DFT results

Th2BiO2 (space group I4/mmm) was studied in r2SCAN, where its formation energy equals -2.8 eV per atom.

TiCrLiO4 (space group P4_122) was studied in r2SCAN+U, where its shear modulus equals 77 GPa and its Young's modulus equals 194 GPa.

Within HSE06, as a correction to r2SCAN+rVV10, the (001) facet of MgLi2Cs3PSeS (space group P4/nmm) is found to have an ionisation energy by HSE06 of 1.62 eV and an electron affinity by HSE06 at the most stable face of -0.52 eV.

The (102) facet of Sc2Ge2O7 (space group P4_12_12) was studied in r2SCAN, where its surface energy equals 1.2 J/m².

HgK2Te (space group Fm-3m) was studied in r2SCAN+rVV10, where its formation energy equals -0.9 eV per atom.

Within r2SCAN, MgBi2O4 (space group C2/m) is found to have a formation energy of -1.7 eV per atom.

Ag2MgGeO4 (space group I-4) was studied in r2SCAN, where its shear modulus equals 12 GPa and its Young's modulus equals 35 GPa.

Within r2SCAN+rVV10, the (0001) facet of Sr6P3N (space group R-3) (remark: may be polar) is found to have a surface energy of 0.7 J/m².

TiMn2Sr6Ge3O18 (space group P4mm) was studied in r2SCAN, where its density equals 5.92 g/cm³, its energy above competing phases equals 45 meV/atom and its cohesive energy equals 5.49 eV/atom.

Within r2SCAN, Er2OS2 (space group Pnma) (remark: 4f moments left out) is found to have a net magnetic moment of 0.0 μB per atom.

Ni12La5CsGe12 (space group P4/mmm) was studied in r2SCAN, where its volume equals 18 Å³ per atom.

Within r2SCAN, the (031) facet of MnCo2N3 (space group Imm2) is found to have a surface energy of 1.4 J/m².